Calculated properties

C interstitial near the SiO<sub>2</sub>/4H-SiC(11-20) interface, in a-SiO<sub>2</sub>, 4.7 Å from interface 1, bonded to 2 O + 1 Si for q = +2 and 1 O + 2 Si for q = -2 by HSE06 (remark: one site in one model; shallow levels aren't counted; includes a wider rearrangement of the stack) -> trap charge state in equilibrium with E<sub>F</sub> at E<sub>v</sub> of 4H-SiC 2 e, lowest-formation-energy charge state at the 4H-SiC conduction band minimum -1 e